## Ca3TeO6 (No. 148), (01-12)-oriented surface
r2SCAN results
valence band maximum below the vacuum level: 4.8 eV

## InTeS (P21/c), (110) surface
r2SCAN+rVV10 results
valence band maximum below the vacuum level: 5.0 eV

## EuHfF7 (No. 4), (001)-oriented surface
r2SCAN+rVV10 results
valence band maximum below the vacuum level: 9.5 eV

## Ge3Te2S (No. 164), (10-12)-oriented surface
r2SCAN+rVV10 results
valence band maximum below the vacuum level: 4.4 eV

## Mg2Si2AsP3 (No. 5), (30-1)-oriented surface
r2SCAN results
valence band maximum below the vacuum level: 5.5 eV

## K2S3O6 (No. 62), (011)-oriented surface
r2SCAN results
valence band maximum below the vacuum level: 5.6 eV

## Sr2IrO5 (No. 62), (001)-oriented surface
r2SCAN+rVV10 results
valence band maximum below the vacuum level: 3.7 eV

## SrMg2Bi2 (No. 164), (10-11)-oriented surface
r2SCAN results
valence band maximum below the vacuum level: 3.9 eV

## MgIn2GeN4 (No. 121), (102)-oriented surface
r2SCAN results
valence band maximum below the vacuum level: 5.0 eV

## Sr2Cu2CoO2S2 (No. 139), (105)-oriented surface
r2SCAN results
valence band maximum below the vacuum level: 3.7 eV

## Ba2Bi2O5 (P21/c), (100) surface
r2SCAN results
valence band maximum below the vacuum level: 5.0 eV

## TiSn9O20 (No. 12), (10-1)-oriented surface
r2SCAN results
valence band maximum below the vacuum level: 7.7 eV